Simulation summary

the cesium magnesium gallium fluoride CsMgGaF6 in Imma, #74 was studied in r²SCAN, where its electrons per atom (filled shells, F 2p) equals 5.7 and its band centre from the valence band top (filled shells, F 2p) equals -1.63 eV. LaScPd intermetallic in P4/nmm, #129 was studied in r²SCAN, where its electrons per atom (filled shells, La 5d) equals 2.4, its band centre from the Fermi level (filled shells, La 5d) equals -1.28 eV, its electrons per atom (filled shells, La 4f) equals 0.1, its band centre from the Fermi level (filled shells, La 4f) equals -1.81 eV, its electrons per atom (filled shells, Sc 3d) equals 1.7 and its band centre from the Fermi level (filled shells, Sc 3d) equals -1.64 eV. LaAcTh2Sb4 in P2/m was studied in r²SCAN+rVV10, where its electrons per atom (filled shells, Th 6d) equals 2.7, its electrons per atom (filled shells, Th 5f) equals 0.5, its band centre from the Fermi level (filled shells, Th 5f) equals -1.80 eV, its electrons per atom (filled shells, Sb 5s) equals 1.5, its band centre from the Fermi level (filled shells, Sb 5s) equals -9.41 eV and its electrons per atom (filled shells, Sb 5p) equals 3.7. Within r²SCAN, MnPt3Zn2 in P4/mmm is found to have an electrons per atom (filled shells, Mn 3d) of 5.5, a band centre from the Fermi level (filled shells, Mn 3d) of -3.35 eV, an electrons per atom (filled shells, Pt 5d) of 9.3, a band centre from the Fermi level (filled shells, Pt 5d) of -3.53 eV, an electrons per atom (filled shells, Zn 3d) of 10 and a band centre from the Fermi level (filled shells, Zn 3d) of -7.48 eV.